First-principles data

Crystal & Case & Theory & Remark & Minimum energy thermochemically required for the reaction at 0 K [eV] \\
\hline
gas-phase electron-impact dissociative ionization TiCl₂Br + e⁻ → Br⁺ + TiCl₂ + 2e⁻ & - & r2SCAN-D4//ωB97X-D3(BJ) & not checked against measurements & 15.87 \\
OH⁺ + Ni + 2e⁻ fragmentation channel of gas-phase Ni(OH) under electron ionization & - & B2GP-PLYP-D3(BJ)//ωB97X-D3(BJ) & not checked against measurements; the double hybrid and the other functionals disagree; spin-contaminated; an electronic state is unsure & 15.48 \\
the gas-phase dissociative electron attachment e⁻ + MoCl6 → MoCl5 + Cl⁻ & - & B2GP-PLYP-D3(BJ)//ωB97X-D3(BJ) & not checked against measurements & -1.90 \\
gas-phase dissociative ionization e⁻ + MoO2Cl(OEt) → MoO2(OEt) + Cl⁺ + 2 e⁻ & - & ωB97M-V//ωB97X-D3(BJ) & not checked against measurements & 17.19 \\
gas-phase dissociative electron attachment e⁻ + BMe → B + CH3⁻ & - & CCSD(T)//ωB97X-D3(BJ) & not checked against measurements & 3.83 \\
gas-phase dissociative ionization e⁻ + Ta(OEt) → Ta + OEt⁺ (rearranged) + 2 e⁻ & - & ωB97M-V//ωB97X-D3(BJ) & not checked against measurements; includes a large, rough spin-orbit shift; an atom's spin-orbit lowering may be too small & 10.49 \\
gas-phase dissociative electron attachment e⁻ + Li(Me-amd) → Li⁻ + Me-amd & Me-amd: N,N'-dimethylacetamidinato & PBE0-D3(BJ)//ωB97X-D3(BJ) & not checked against measurements & 3.06 \\
electron-induced dipolar dissociation of gaseous LaFCl₂ into Cl⁻ and LaFCl⁺ & - & r2SCAN-D4//ωB97X-D3(BJ) & not checked against measurements & 7.51 \\